CdAl2O4 in P-42m | DFT (PBEsol) (remark: doubtful: two programs disagree under PBEsol) | linear birefringence (e-ray index minus o-ray index): 0.042